Cu$_{2}$Sc$_{3}$GaO$_{8}$ (copper scandium gallium oxide) (R$\bar{3}$m, rhombohedral), -1.5% biaxial strain parallel to (11$\bar{2}$0) by DFT-PBE -> net moment 0.14 μB per atom
Co$_{2}$HfWO$_{8}$ (cobalt hafnium tungsten oxide) (Amm2, orthorhombic) by r2SCAN+rVV10 (remark: not the ground state) -> net moment 0.67 μB per atom
HMnO$_{2}$ (P2$_{1}$/c, monoclinic), uniaxial [100] strain of +3%, laterally clamped by DFT (LDA) -> net moment 0.50 μB per atom
W$_{2}$RuFe$_{3}$ intermetallic (Ama2, orthorhombic), +1% biaxial strain parallel to (010) by PW91 (remark: doubtful) -> net moment 0.35 μB per atom
La$_{3}$SnVO$_{8}$ (lanthanum tin vanadium oxide) (Cmcm, orthorhombic) by DFT (r2SCAN) -> net moment 0.00 μB per atom
rutile cobalt(II) fluoride by PW91+U -> net moment 1.00 μB per atom
MnGa$_{4}$ intermetallic (Im$\bar{3}$m, cubic), +3.6% biaxial strain parallel to (001) by DFT (r2SCAN) -> net moment 0.00 μB per atom
In$_{2}$Mn$_{2}$N$_{3}$Cl$_{3}$ (P$\bar{6}$m2, hexagonal) by RPBE -> net moment 0.69 μB per atom
spinel manganese gallate, ε_[110] = +1.5%, uniaxial by DFT-PBEsol -> net moment 0.00 μB per atom
iron (Fe) (I4/mmm, tetragonal), ε_[100] = -1.6%, uniaxial by DFT (LDA) -> net moment 0.00 μB per atom [measured: Fe (bct, I4/mmm): saturation moment per atom 2.2 μB (40 K, 0.8 nm film on MgO(001), Au capped, polarised neutron reflection)]
rutile vanadium dioxide by HSEsol -> net moment 0.33 μB per atom
La2FeAlO6 (R-3), +0.8% biaxial strain in the (0001) plane by DFT-PBE -> net moment 0.50 μB per atom